Computed values

compound, symmetry, method, result, expt.
wurtz-stannite Cu2CdSiSe4, -, r²SCAN+rVV10, mass per unit volume 5.48 g/cm^3; formation energy with respect to competing phases -1 meV/atom; cohesive energy per atom 3.60 eV/atom, -
Gd2OsAg, "P4/mmm, #123", r2SCAN, mass per unit volume 11.38 g/cm^3; formation energy with respect to competing phases 4 meV/atom; cohesive energy per atom 5.00 eV/atom; DOS at the Fermi level 0.49 per eV per atom, -
Ti6C2O, "P4_2/mnm, #136", r2SCAN, mass per unit volume 4.73 g/cm^3; formation energy with respect to competing phases 3 meV/atom; cohesive energy per atom 6.30 eV/atom; DOS at the Fermi level 0.50 per eV per atom, -
LiNb2B6, "P6/mmm, #191", r²SCAN+rVV10, mass per unit volume 5.34 g/cm^3; formation energy with respect to competing phases -23 meV/atom; cohesive energy per atom 6.54 eV/atom; DOS at the Fermi level 0.21 per eV per atom, -
Zn3Al2Te6, "R3, #146", r2SCAN, mass per unit volume 5.04 g/cm^3; formation energy with respect to competing phases 18 meV/atom; cohesive energy per atom 2.85 eV/atom, -
Pt3CuZn4, "I4/mmm, #139", r2SCAN, mass per unit volume 13.68 g/cm^3; formation energy with respect to competing phases 6 meV/atom; cohesive energy per atom 3.86 eV/atom; DOS at the Fermi level 0.23 per eV per atom, -
chalcopyrite AISe, -, r²SCAN+rVV10, mass per unit volume 5.73 g/cm^3; formation energy with respect to competing phases -18 meV/atom; cohesive energy per atom 3.30 eV/atom, "density = 5.81 g/cm³ (chalcopyrite, X-ray), cohesive energy = 3.122 eV per atom (mass spectrometry)"
CeTh2S3, "P-3m1, #164", r2SCAN, mass per unit volume 8.19 g/cm^3; formation energy with respect to competing phases 1 meV/atom; cohesive energy per atom 6.26 eV/atom; DOS at the Fermi level 0.64 per eV per atom, -
TlSc4S3, "P6_3/mmc, #194", r2SCAN, mass per unit volume 5.14 g/cm^3; formation energy with respect to competing phases 3 meV/atom; cohesive energy per atom 5.08 eV/atom; DOS at the Fermi level 0.52 per eV per atom, -
TiCuIn, "Cmcm, #63", r2SCAN, mass per unit volume 7.64 g/cm^3; formation energy with respect to competing phases 43 meV/atom; cohesive energy per atom 3.82 eV/atom; DOS at the Fermi level 0.47 per eV per atom, -
Zn2TiO4 (dizinc titanate), "Imma, #74", r2SCAN, mass per unit volume 5.34 g/cm^3; formation energy with respect to competing phases 31 meV/atom; cohesive energy per atom 5.05 eV/atom, "Zn2TiO4 (spinel, Fd-3m): density = 5.12 g/cm³"
Mg4HgS5, R3m, r2SCAN, mass per unit volume 3.26 g/cm^3; formation energy with respect to competing phases 38 meV/atom; cohesive energy per atom 3.56 eV/atom, -
Ca2Pt8Si, "Amm2, #38", r2SCAN, mass per unit volume 13.88 g/cm^3; formation energy with respect to competing phases 32 meV/atom; cohesive energy per atom 5.71 eV/atom; DOS at the Fermi level 0.43 per eV per atom, -
MgSc2Te4, "C2/m, #12", r²SCAN+rVV10, mass per unit volume 5.10 g/cm^3; cohesive energy per atom 4.20 eV/atom, -
Mg4NiIn, "Immm, #71", r2SCAN, mass per unit volume 3.72 g/cm^3; formation energy with respect to competing phases -4 meV/atom; cohesive energy per atom 2.45 eV/atom; DOS at the Fermi level 0.29 per eV per atom, -
Mn3Pt12Ga, "Im-3m, #229", r2SCAN, mass per unit volume 17.88 g/cm^3; formation energy with respect to competing phases 13 meV/atom; cohesive energy per atom 5.54 eV/atom; DOS at the Fermi level 0.77 per eV per atom, -